Computed values

We ran DFT-PBEsol on monoclinic Al$_3$InZn (space group Cm) and found that its average volume per atom is 19.0 Å^3/atom.
We ran AM05 on tetragonal PdSb$_3$Ti$_2$ (space group P$\bar{4}$m2) and found that its average volume per atom is 19.6 Å^3/atom.